Computed values

DFT (PBEsol) run on AuCr4GaS8 (space group F-43m, No. 216), Cd on the Au site (Cd_Au), 1 out of 4 (remark: not the ground state) finished: length of lattice vector a = 9.967 Å, ⟨d_NN⟩ (dopant site, 4-fold coordination) = 2.440 Å, atomic volume change ΔΩ/Ω_0 = 0.545 %
r2SCAN meta-GGA run on Co3Si (space group P63/mmc), Ag substituting for Si, 1 in 6 finished: length of lattice vector a = 4.982 Å, c = 4.070 Å, ⟨d_NN⟩ (dopant site, 12-fold coordination) = 2.542 Å, atomic volume change ΔΩ/Ω_0 = 7.998 %
r2SCAN meta-GGA run on Ba2Zr6O13 (space group C2/m) finished: length of lattice vector a = 15.78 Å, unit cell dimension b = 4.175 Å, c = 9.804 Å
r2SCAN meta-GGA run on SrPbSe2 (space group P4/mmm, No. 123), Bi on the Pb site (Bi_Pb), 1 out of 8 finished: length of lattice vector a = 4.399 Å, c = 6.238 Å, ⟨d_NN⟩ (dopant site, 6-fold coordination) = 3.058 Å, atomic volume change ΔΩ/Ω_0 = -0.221 %